DFT results

r2SCAN+D3(BJ) gives In2AsP (P4/mmm) (remark: doubtful) a Fermi velocity averaged over the Fermi surface of 6.396 10⁵ m/s. HSE06 predicts that Mg4Pt3Hg (P4/mmm) (remark: doubtful: it includes the strain energy of another functional's geometry) has a ΔH_f of -0.78 eV per atom.